At the HSE06 ΔSCF on r2SCAN+rVV10 geometries level, a Ta atom (bonded to 4 N, and to O of the surface) of intact adsorbed Ta(NtBu)(NEt2)3 on am-Al2O3 with a surface OH concentration of 7.2 per nm² (coverage 0.45 × 10¹⁴ cm⁻²) (remark: not checked against measurements; one small patch, and a learned potential made the glass; the surface is metastable, as it has a lower form; at best metastable, as a reacted form is lower; less sure for a transition metal in a compound) shows a core-level Ta 4f7/2 binding-energy shift (relative to Ta bonded to 4 N in gaseous Ta(NtBu)(NEt2)3) of -0.03 eV.
According to PBEsol ΔSCF on r2SCAN+rVV10 geometries, a surface Ta atom (bonded to 5 N, and to N of the adsorbate; 0.6 Å below the adsorbate-free surface's top heavy atom; one of 3 alike) beside reacted Sn(NMe2)4 (split into C6H18N3Sn (on Ta) and C2H6N (on Ta)) on clean, distorted cubic TaN(100) surface (coverage 0.65 × 10¹⁴ cm⁻²) (remark: its lab check passed, but had no case like this; the thin slab distorts; the surface is metastable, as it has a lower form; the slab is probably too thin, so it may be 0.4 eV off; other products may be lower) has a XPS chemical shift of Ta 4f7/2 from the substrate component of -0.07 eV.